First-principles data

Si2N2O (Cmc21), P on Si's site, charge +1, C1 symmetry
functional: HSE06 at r2SCAN's lattice
phosphorus–oxygen bond distance in the defect center: 1.558 angstrom

baddeleyite-type HfO₂, substitutional P on the O site, charge +1, at a 3-fold site of O, C1 symmetry
functional: RPBE at r2SCAN's lattice
phosphorus–oxygen bond distance in the defect center: 1.808 angstrom

bixbyite In₂O₃ (Ia3̄, #206), substitutional P on the O site, charge +1, C1 symmetry
functional: HSE06 at r2SCAN's lattice
phosphorus–oxygen bond distance in the defect center: 1.681 angstrom